First-principles data

Within r2SCAN, Va_C (q = 0) (site 4 of 6) in PbSiC2 in P3m1 (36-atom cell, from the pure elements) (remark: doubtful: it includes the strain energy of another functional's geometry) is found to have a defect formation enthalpy ΔH_f of 3.41 eV.

Va_Ca (q = 0) in CaTiSiO5 in C2/c (32-atom cell, from the pure elements) was studied in MACE-MPA-0+D3(BJ) (machine-learned potential), where its defect formation enthalpy ΔH_f equals 9.20 eV.

Within MS2, Sb_Al (q = 0) in GaAlPSb in R3m (28-atom cell, from the pure elements) (remark: doubtful: it includes the strain energy of another functional's geometry) is found to have a defect formation enthalpy ΔH_f of 2.46 eV.

Va_O (q = 0) in HfZrO4 in I41/a (24-atom cell, from the pure elements) was studied in revPBE, where its defect formation enthalpy ΔH_f equals 5.90 eV.

A neutral Bi vacancy (next to 3 Sn and 1 Zn) in ZnSnBi2 in R3m (28-atom cell, from the pure elements) was studied in PBE, where its defect formation enthalpy ΔH_f equals 1.46 eV.

Va_Mg (q = 0) in bridgmanite (MgSiO3) in Pnma (40-atom cell, from the pure elements) was studied in PBEsol, where its defect formation enthalpy ΔH_f equals 8.34 eV.

Within PBEsol, Va_C (q = 0) in Ti2HfCN2 in Cm (under -1.5% of biaxial strain in the (11-20) plane, 24-atom cell, from the pure elements) is found to have a defect formation enthalpy ΔH_f of 1.28 eV.

Va_Ge (q = 0) in NaAlGe in P4/nmm (24-atom cell, from the pure elements) was studied in r2SCAN (remark: doubtful: it includes the strain energy of another functional's geometry), where its defect formation enthalpy ΔH_f equals 1.83 eV.

Within PBEsol, a neutral N interstitial in ScInN2 in Pm (24-atom cell, from the pure elements) (remark: doubtful: it relaxed to a cell whose proportions differ from the given one's by over 8%) is found to have a defect formation enthalpy ΔH_f of 3.13 eV.

A neutral Ti interstitial in CaTi4P6O24 in R-3 (35-atom cell, from the pure elements) was studied in r2SCAN (remark: doubtful: it includes the strain energy of another functional's geometry), where its defect formation enthalpy ΔH_f equals -0.91 eV.

Va_N (q = 0) (next to 1 Ge and 2 Hf) in GeHf5N8 in I-4 (28-atom cell, from the pure elements) was studied in PBE, where its defect formation enthalpy ΔH_f equals 2.69 eV.

Within PET-OMat-S (machine-learned potential), S_i (q = 0) in TiSnS2Te2 in P3m1 (24-atom cell, from the pure elements) (remark: doubtful: it includes the strain energy of another functional's geometry) is found to have a defect formation enthalpy ΔH_f of -0.05 eV.

Within MACE-MPA-0 (machine-learned potential), a neutral As-on-Al antisite (site 2 of 5) in Al5GaAs2Sb4 in C2 (36-atom cell, from the pure elements) is found to have a defect formation enthalpy ΔH_f of 1.16 eV.

A neutral O vacancy (4-fold site) in Cd2HfZrO6 in R3 (30-atom cell, from the pure elements) was studied in SevenNet-l3i5 (machine-learned potential), where its defect formation enthalpy ΔH_f equals 3.49 eV.

A neutral Se vacancy (site 3 of 3) in a sheet of As4S3Se3 (30-atom cell, from the pure elements) was studied in PBE+D3(BJ), where its defect formation enthalpy ΔH_f equals 1.29 eV.

Va_Te (q = 0) in WMoS3Te in P3m1 (24-atom cell, from the pure elements) was studied in PBE+D3(BJ), where its defect formation enthalpy ΔH_f equals 1.69 eV.